Calculated properties

BaAu2GeTe4 (I222), (0 1 0) surface plane, t_film = 4.0 Å / HSE06 / calculated direct gap Eg,dir 2.268 eV
ZrVTe4 (P2/m), sheet, 1 layer / rVV10 / maximum spin magnetic moment on a single atom 1.549 μB
YCuP (I41md) / r2SCAN / DOS within ~0.4 eV of EF 0.378 states/eV per atom
TiAuAl (I4mm), (1 1 0) surface plane, t_film = 6.2 Å / rVV10+SOC / DOS within ~0.2 eV of EF 0.947 states/eV per atom
La4NS3Cl3 (P63mc), Si substituting for N, 1 in 4 / r2SCAN / a-axis length 9.550 Å / c 7.129 Å / average bond length at the dopant site (4 nearest neighbors) 2.702 Å / relative change in volume per atom 3.438 %
Hf2TiSiC4 (P3m1), substitutional vanadium impurity at the titanium site, 1/4 substitution / TM (remark: doubtful) / net spin magnetisation per cell 0.193 μB / maximum spin magnetic moment on a single atom 0.013 μB
FeSnPb2O6 (R3) / r2SCAN / magnetization M 0.4 μB/atom
nickel metasilicate (NiSiO3) (C2/c), (0 0 1) surface plane, t_film = 4.9 Å / HSE06 (remark: doubtful: the cells may differ in a second way, such as a distortion that only some of them made, so their differences needn't come from the stated change) / calculated VBM–CBM gap 3.0 eV